Computed values

a-InGaZnO4 (cooling rate 3 K/ps), In atom (neighbours O at 2.07, 2.08, 2.21, 2.27, 2.31 and 2.37 Å; nearest metal Zn at 3.06 Å; 4.49 Å from the defect) at an O vacancy (charge +1; the missing O was bonded to 1 In, 1 Ga and 1 Zn; nearest metals Ga at 1.6 Å, Zn at 1.8 Å, In at 2.0 Å, Zn at 3.4 Å and In at 3.4 Å); DFT (r2SCAN) (remark: not checked against measurements; a learned potential made the glass; this method's Ga and In couplings were 30 to 70% too small in two measured radicals; the isotropic part lacks core polarization; this form is never the stable one in HSE06); ¹¹⁵In isotropic hyperfine coupling constant: 147 MHz; weakest principal hyperfine coupling to the indium-115 nucleus: 143 MHz; A_mid(¹¹⁵In) (hyperfine principal value of intermediate magnitude): 144 MHz; strongest principal hyperfine coupling to the indium-115 nucleus: 155 MHz